{"formula": "Cs2TlYF6", "sg": "Fm-3m", "xc": "r2SCAN", "electron DOS effective mass [m_0]": 2.7, "effective density of states at the conduction band edge at room temperature [cm⁻³]": 1.1e+20, "ΔE to next CB [eV]": 0.49, "hole mass [m_0]": 1.3, "effective hole mass for density of states calculations [m_0]": 3.0, "effective valence band density of states (300 K) [cm⁻³]": 1.3e+20}